Crystal, Symmetry, System, Functional, Result, measured
Bi₂Ge₂Te₅, R3m, -, r2SCAN+rVV10, lattice parameter a 4.262 angstrom; lattice constant c 54.33 angstrom, -
vanadyl molybdate, Cm, "Se-on-O substitution (Se_O) (next to 1 Mo), 1-in-20 replacement", r2SCAN, lattice parameter a 9.730 angstrom; b-axis lattice constant 3.677 angstrom; lattice constant c 6.550 angstrom; average nearest-neighbor distance at the doped site 2.286 angstrom; change in average atomic volume 6.856 %, -
La2Au4GaSi3, C222, "Al substituting for Si (4-fold site), 1 in 9", r2SCAN, "lattice parameter a 6.170 angstrom; b-axis lattice constant 6.172 angstrom; lattice constant c 10.49 angstrom; doped-site bond distance d_avg, averaged over the 4 nearest neighbours 2.616 angstrom; change in average atomic volume 0.308 %", -
Au₄MgSc₂Sr, R3̄m, "Hf-on-Sc substitution (Hf_Sc), 1-in-8 replacement", r2SCAN, "lattice parameter a 4.690 angstrom; lattice constant c 27.58 angstrom; doped-site bond distance d_avg, averaged over the 7 nearest neighbours 2.818 angstrom; change in average atomic volume -0.009 %", -
tetradymite-type Sb₂SeTe₂, R3̄m, "Li-on-Sb substitution (Li_Sb), 1-in-14 replacement", r2SCAN+rVV10, "lattice parameter a 4.159 angstrom; lattice constant c 30.54 angstrom; doped-site bond distance d_avg, averaged over the 6 nearest neighbours 2.930 angstrom; change in average atomic volume -2.189 %", -
MnFe2Si, Fm-3m, "Re substituting for Mn, 1 in 8", PBEsol, "lattice parameter a 5.545 angstrom; doped-site bond distance d_avg, averaged over the 8 nearest neighbours 2.410 angstrom; change in average atomic volume 1.391 %", -
InPt₂Sc, -, "(110) surface slab, ~7 Å thick", PBEsol, lattice parameter a 4.858 angstrom; b-axis lattice constant 5.865 angstrom; ⟨d_NN⟩ 2.751 angstrom; vertical distance between the top and bottom atoms 5.274 angstrom, -
Ti2Pd3, C2/m, -, PBEsol, lattice parameter a 4.683 angstrom; b-axis lattice constant 14.11 angstrom; lattice constant c 4.563 angstrom, -
monoclinic lanthanum niobate, -, "In-on-Nb substitution (In_Nb), 1-in-4 replacement", HSE06, "lattice parameter a 7.404 angstrom; b-axis lattice constant 11.61 angstrom; lattice constant c 5.276 angstrom; doped-site bond distance d_avg, averaged over the 4 nearest neighbours 2.089 angstrom; change in average atomic volume 1.724 %", -
CuNi₅Se₈, F4̄3m, -, r2SCAN, lattice parameter a 9.989 angstrom, -
SSb₃Te₂, P3̄m1, -, r2SCAN+D3(BJ), lattice parameter a 4.175 angstrom; lattice constant c 23.98 angstrom, -
Au4Si, I-42m, -, r2SCAN, lattice parameter a 5.707 angstrom; lattice constant c 5.534 angstrom; calculated density 15.03 g cm⁻³; ⟨d_NN⟩ 2.493 angstrom; shortest interatomic distance 2.493 angstrom, -
Al₂As₅B₄P, Cm, "Si-on-As substitution (Si_As) (site 3 of 5), 1-in-15 replacement", r2SCAN, "lattice parameter a 12.99 angstrom; b-axis lattice constant 3.517 angstrom; lattice constant c 8.757 angstrom; doped-site bond distance d_avg, averaged over the 4 nearest neighbours 2.067 angstrom; change in average atomic volume -0.632 %", -
RaAlSiH, P3m1, -, HSE06, lattice parameter a 4.352 angstrom; lattice constant c 5.427 angstrom; calculated density 5.263 g cm⁻³; ⟨d_NN⟩ 2.157 angstrom; Ra–neighbour distance averaged over the 3 closest atoms 2.636 angstrom, -
ordered NbW₀.₅Mo₀.₅, F4̄3m, -, r2SCAN, lattice parameter a 6.441 angstrom, -
half-Heusler CuMgSb, F4̄3m, -, r2SCAN, lattice parameter a 6.187 angstrom; calculated density 5.879 g cm⁻³; ⟨d_NN⟩ 2.679 angstrom; shortest interatomic distance 2.679 angstrom, a = 6.152 Å (cubic fluorite-like)